Computed values

| Crystal | Symmetry | System | Functional | Remark | Result |
|---|---|---|---|---|---|
| (010) Ag3CdIn surface | P21/m, No. 11 | - | RPA, on RPBE's structures | relaxed again to a volume 9% larger than its try's | OH adsorption energy E_ads calculated within the random-phase approximation (RPA) 0.13 eV |
| La2Rh3Ge | R-3m | (01-12) surface | RPA, on RPBE's structures | - | OH adsorption energy E_ads calculated within the random-phase approximation (RPA) -1.19 eV; O adsorption energy (RPA) -1.48 eV; E_ads(O) − E_ads(OH) (RPA) -0.29 eV |
| (001) Re2Rh surface | Cmcm, No. 63 | sites: 1 | RPA, on RPBE's structures | - | OH adsorption energy E_ads calculated within the random-phase approximation (RPA) -0.88 eV |
| NiAs-type PtSn | P63/mmc | (10-10) surface | RPA, on RPBE's structures | - | OH adsorption energy E_ads calculated within the random-phase approximation (RPA) -0.06 eV |
| (001) PdTlAs surface | C2/m, No. 12 | - | RPA, on RPBE's structures | - | OH adsorption energy E_ads calculated within the random-phase approximation (RPA) 0.43 eV; O adsorption energy (RPA) 0.91 eV; E_ads(O) − E_ads(OH) (RPA) 0.48 eV |
| (100) rock-salt thulium monoantimonide surface | - | - | RPA, on RPBE's structures | - | OH adsorption energy E_ads calculated within the random-phase approximation (RPA) -0.39 eV |
| (110) PtGeAs surface | P2/m, No. 10 | - | RPA, on RPBE's structures | - | OH adsorption energy E_ads calculated within the random-phase approximation (RPA) -0.23 eV; O adsorption energy (RPA) 0.56 eV; E_ads(O) − E_ads(OH) (RPA) 0.79 eV |
| (01-11) Cu2Zn surface | P-3m1, No. 164 | - | RPA, on RPBE's structures | relaxed again to a volume 10% larger than its try's | OH adsorption energy E_ads calculated within the random-phase approximation (RPA) -0.13 eV |
| (100) Pd3Bi surface | Pmma, No. 51 | - | RPA, on RPBE's structures | - | OH adsorption energy E_ads calculated within the random-phase approximation (RPA) 0.58 eV; O adsorption energy (RPA) 1.57 eV; E_ads(O) − E_ads(OH) (RPA) 0.99 eV |